According to r²SCAN+rVV10, KAg3Po2 (C2/m, no. 12) has a partial DOS of Ag 4d states at EF per eV and Ag atom of 0.004 and a partial DOS of Po 6p states at EF per eV and Po atom of 0.035. According to r²SCAN, YCo3GeB (P6/mmm, no. 191) has a partial DOS of Y 4d states at EF per eV and Y atom of 0.26, a partial DOS of Co 3d states at EF per eV and Co atom of 0.44, a partial DOS of Ge 4s states at EF per eV and Ge atom of 0.015, a partial DOS of Ge 4p states at EF per eV and Ge atom of 0.13 and a partial DOS of B 2p states at EF per eV and B atom of 0.055. At the r²SCAN level, MgFe3B2 (magnesium iron boride) (P6_422, no. 181) shows a partial DOS of Fe 3d states at EF per eV and Fe atom of 0.61 and a partial DOS of B 2p states at EF per eV and B atom of 0.13. According to r²SCAN+rVV10, La5Sb2AsN (P4/mmm, no. 123) has a partial DOS of N 2p states at EF per eV and N atom of 0.049. According to r²SCAN, Pt7Ga2Sn intermetallic (I4/mmm, no. 139) has a partial DOS of Pt 5d states at EF per eV and Pt atom of 0.26, a partial DOS of Ga 4s states at EF per eV and Ga atom of 0.039, a partial DOS of Ga 4p states at EF per eV and Ga atom of 0.14, a partial DOS of Sn 5s states at EF per eV and Sn atom of 0.054 and a partial DOS of Sn 5p states at EF per eV and Sn atom of 0.19. At the r²SCAN level, FeCuZn4 intermetallic (Cmmm, no. 65) shows a partial DOS of Fe 3d states at EF per eV and Fe atom of 0.71, a partial DOS of Cu 3d states at EF per eV and Cu atom of 0.084 and a partial DOS of Zn 3d states at EF per eV and Zn atom of 0.008. According to r²SCAN, Sr2PdPt3Al4 intermetallic (P-4m2, no. 115) has a partial DOS of Sr 4d states at EF per eV and Sr atom of 0.43, a partial DOS of Pd 4d states at EF per eV and Pd atom of 0.23, a partial DOS of Pt 5d states at EF per eV and Pt atom of 0.26 and a partial DOS of Al 3p states at EF per eV and Al atom of 0.50. At the r²SCAN+rVV10 level, Hg3TeSe2 (Cc) shows a partial DOS of Hg 5d states at EF per eV and Hg atom of 0.001, a partial DOS of Te 5s states at EF per eV and Te atom of 0.00, a partial DOS of Te 5p states at EF per eV and Te atom of 0.013 and a partial DOS of Se 4p states at EF per eV and Se atom of 0.010. At the r²SCAN+rVV10 level, TiTa2Te6 (titanium tantalum telluride) (C2/m, no. 12) shows a partial DOS of Ti 3d states at EF per eV and Ti atom of 0.89, a partial DOS of Ta 5d states at EF per eV and Ta atom of 1.45, a partial DOS of Te 5s states at EF per eV and Te atom of 0.007 and a partial DOS of Te 5p states at EF per eV and Te atom of 0.24. According to r²SCAN+rVV10, Y6GeSe4 (Cmcm, no. 63) has a partial DOS of Y 4d states at EF per eV and Y atom of 0.81, a partial DOS of Ge 4s states at EF per eV and Ge atom of 0.011, a partial DOS of Ge 4p states at EF per eV and Ge atom of 0.097 and a partial DOS of Se 4p states at EF per eV and Se atom of 0.069. According to r²SCAN, Sr3Pd3Ga intermetallic (C2/m, no. 12) has a partial DOS of Sr 4d states at EF per eV and Sr atom of 0.35, a partial DOS of Pd 4d states at EF per eV and Pd atom of 0.14, a partial DOS of Ga 4s states at EF per eV and Ga atom of 0.060 and a partial DOS of Ga 4p states at EF per eV and Ga atom of 0.68. According to r²SCAN, YRuSn3 intermetallic (I4mm, no. 107) has a partial DOS of Y 4d states at EF per eV and Y atom of 0.34, a partial DOS of Ru 4d states at EF per eV and Ru atom of 0.60, a partial DOS of Sn 5s states at EF per eV and Sn atom of 0.061 and a partial DOS of Sn 5p states at EF per eV and Sn atom of 0.20. At the r²SCAN+rVV10 level, Ca2LaScSe4 (P2/m) shows a partial DOS of Ca 3d states at EF per eV and Ca atom of 0.27, a partial DOS of La 5d states at EF per eV and La atom of 0.89, a partial DOS of La 4f states at EF per eV and La atom of 0.16, a partial DOS of Sc 3d states at EF per eV and Sc atom of 1.70 and a partial DOS of Se 4p states at EF per eV and Se atom of 0.061. According to r²SCAN, Sr3PtO6 (strontium platinum oxide) (R-3, no. 148) has a partial DOS of Sr 4d states at EF per eV and Sr atom of 0.13, a partial DOS of Pt 5d states at EF per eV and Pt atom of 2.10 and a partial DOS of O 2p states at EF per eV and O atom of 0.57. According to r²SCAN+U, Bi2CoO6 (bismuth cobalt oxide) (P4_2/mnm, no. 136) has a partial DOS of Bi 6s states at EF per eV and Bi atom of 0.010, a partial DOS of Bi 6p states at EF per eV and Bi atom of 0.004, a partial DOS of Co 3d states at EF per eV and Co atom of 0.75 and a partial DOS of O 2p states at EF per eV and O atom of 0.071. According to r²SCAN, Ba2Sr3Ge3Si4 (P-62m) has a partial DOS of Ba 5d states at EF per eV and Ba atom of 0.27, a partial DOS of Sr 4d states at EF per eV and Sr atom of 0.25, a partial DOS of Ge 4s states at EF per eV and Ge atom of 0.008, a partial DOS of Ge 4p states at EF per eV and Ge atom of 0.22 and a partial DOS of Si 3p states at EF per eV and Si atom of 0.093.